Cs2RuF6 (P-3m1): theory against experiment

Lattice constant a
- measured: 6.23 Å (hexagonal, X-ray powder diffraction)
- calculated, DFT (PBEsol): 6.168 Å